Simulation summary

Task: estimate the r2SCAN with HSE06 band edges result for a gadolinium atom occupying a bismuth lattice site in orthorhombic ScBiO₄ [Cmmm] (remark: 4f levels left out).
Answer: transition level above valence band (-1/-2) 0.78 eV and transition level below conduction band (-1/-2) 0.97 eV

Task: estimate the HSE06 result for a calcium atom occupying a zirconium lattice site in tetragonal ZrO₂ [P4₂/nmc] (remark: further charges may be stable).
Answer: transition level above valence band (0/-2) 1.40 eV and transition level below conduction band (0/-2) 4.31 eV

Q: What does HSE06 give for a titanium-on-hafnium antisite in triclinic Ti₂HfCaO₇ [P-1] (site 2i at 0.5 0.76 0.97) (remark: further charges may be stable)?
A: The transition level above valence band (+4/0) is 1.25 eV and the transition level below conduction band (+4/0) is 3.38 eV.

Task: estimate the r2SCAN+rVV10 with HSE06 band edges result for a cadmium vacancy in rhombohedral CdMgTe₂ [R3m] (remark: further charges may be stable).
Answer: transition level above valence band (-1/-2) 1.15 eV and transition level below conduction band (-1/-2) 1.07 eV

Q: What does r2SCAN with HSE06 band edges give for interstitial hydrogen in tetragonal MgF₂ (remark: further charges may be stable)?
A: The transition level above valence band (+1/-1) is 6.66 eV and the transition level below conduction band (+1/-1) is 2.81 eV.

Q: What does HSE06 give for a silicon interstitial next to arsenic at a substitutional site in diamond cubic Si [Fd-3m] (remark: As_Si–Si_i(0) has rearranged away from the named sites; As_Si–Si_i(-1) has rearranged away from the named sites)?
A: The transition level above valence band (0/-1) is 0.80 eV and the transition level below conduction band (0/-1) is 0.35 eV.

Q: What does HSE06 give for a tungsten vacancy next to an oxygen atom occupying a sulfur lattice site in 2H-WS₂ (remark: O_S–v_W(-3) may not be converged)?
A: The transition level above valence band (-2/-3) is 1.42 eV and the transition level below conduction band (-2/-3) is 0.09 eV.

Q: What does DD-RSH-CAM give for a nitrogen atom occupying an oxygen lattice site in hexagonal SnSrSi₃O₉ [P-6c2] (site 6k at 0.42 0.29 0.25)?
A: The transition level above valence band (0/-1) is 4.67 eV and the transition level below conduction band (0/-1) is 3.63 eV.

Q: What does DD-RSH-CAM give for a lanthanum atom occupying a calcium lattice site in monoclinic Ca₅BaTe₆ [C2/m] (site 4g at 0 0.33 0) (remark: further charges may be stable)?
A: The transition level above valence band (+1/0) is 2.42 eV and the transition level below conduction band (+1/0) is 0.26 eV.

Task: estimate the HSE06 result for a selenium atom occupying a phosphorus lattice site in monoclinic ZnP₂ (site 4e at 0.38 0.57 0.72).
Answer: transition level above valence band (+1/0) 0.73 eV, transition level below conduction band (+1/0) 0.71 eV, transition level above valence band (0/-1) 1.06 eV and transition level below conduction band (0/-1) 0.37 eV

Q: What does HSE06 give for a samarium atom occupying a calcium lattice site in monoclinic Ca₄GeN₄ [P2₁/c] (site 4e at 0.05 0.08 0.38) (remark: 4f levels left out)?
A: The transition level above valence band (+1/0) is 2.43 eV and the transition level below conduction band (+1/0) is 0.02 eV.

Task: estimate the r2SCAN with HSE06 band edges result for a selenium vacancy in monoclinic TiY₄O₄Se₄ [C2/m] (site 4i at 0.12 0 0.63) (remark: further charges may be stable; By its imaginary polar vibration the perfect crystal would distort at 0 K, and these numbers are for the undistorted form).
Answer: transition level above valence band (+2/+1) 1.18 eV, transition level below conduction band (+2/+1) 0.01 eV, transition level above valence band (+1/0) 1.19 eV and transition level below conduction band (+1/0) 0.00 eV

Q: What does HSE06 give for a cobalt atom occupying a magnesium lattice site in NiAs-type MgTe?
A: The transition level above valence band (0/-1) is 1.16 eV and the transition level below conduction band (0/-1) is 0.35 eV.

Q: What does DD-RSH-CAM give for a fluorine vacancy in tetragonal AcSF [P4/nmm]?
A: The transition level above valence band (+1/0) is 3.11 eV and the transition level below conduction band (+1/0) is 0.47 eV.

Q: What does HSE06 give for S vacancy in CuAlS2 [P-4m2]?
A: The transition level above valence band (+2/0) is 0.39 eV, the transition level below conduction band (+2/0) is 2.37 eV, the transition level above valence band (0/-1) is 1.72 eV and the transition level below conduction band (0/-1) is 1.03 eV.

Q: What does r2SCAN with HSE06 band edges give for an oxygen atom occupying a selenium lattice site in marcasite-type FeSe₂ [Pnnm] (remark: further charges may be stable)?
A: The transition level above valence band (+2/0) is 0.49 eV, the transition level below conduction band (+2/0) is 1.10 eV, the transition level above valence band (0/-1) is 0.91 eV, the transition level below conduction band (0/-1) is 0.68 eV, the transition level above valence band (-1/-2) is 1.43 eV and the transition level below conduction band (-1/-2) is 0.17 eV.

Task: estimate the HSE06 result for Mg on Ga's site in AgGaS2 [Pna21] (remark: further charges may be stable).
Answer: transition level above valence band (+1/-1) 0.16 eV and transition level below conduction band (+1/-1) 2.22 eV

Q: What does DD-RSH-CAM give for a carbon atom occupying a gallium lattice site in tetragonal Ga₃Os [P4₂/mnm] (site 4c at 0 0.5 0)?
A: The transition level above valence band (+1/0) is 0.93 eV and the transition level below conduction band (+1/0) is 0.01 eV.

Task: estimate the HSE06 result for C on O's site next to Zr on In's site in bixbyite In2O3 [Ia-3] (remark: the host may rearrange around C_O–Zr_In(+5); C_O–Zr_In(+5) may not be converged; C_O–Zr_In(+2) has rearranged away from the named sites).
Answer: transition level above valence band (+5/+2) 1.96 eV and transition level below conduction band (+5/+2) 0.64 eV

Task: estimate the HSE06 result for a phosphorus atom occupying a silicon lattice site in orthorhombic Si₂N₂O [Cmc2₁].
Answer: transition level above valence band (+1/-1) 4.68 eV and transition level below conduction band (+1/-1) 1.92 eV

Q: What does r2SCAN with HSE06 band edges give for a chromium atom occupying a lithium lattice site in cubic LiH [Fm-3m]?
A: The transition level above valence band (+1/0) is 3.10 eV and the transition level below conduction band (+1/0) is 0.88 eV.

Q: What does DD-RSH-CAM give for O vacancy in Pb2ZrTiO6 [R3m] (site 9b at 0.17 0.83 0.29) (remark: further charges may be stable)?
A: The transition level above valence band (+2/0) is 3.07 eV and the transition level below conduction band (+2/0) is 1.28 eV.

Q: What does r2SCAN give for a fluorine atom occupying an oxygen lattice site next to a carbon atom occupying an oxygen lattice site in β-Ga₂O₃?
A: The transition level above valence band (+1/-1) is 2.24 eV.

Task: estimate the HSE06 result for a cadmium interstitial in monoclinic CdMg₅O₆ [C2/m] (remark: further charges may be stable).
Answer: transition level above valence band (+2/0) 3.86 eV and transition level below conduction band (+2/0) 0.69 eV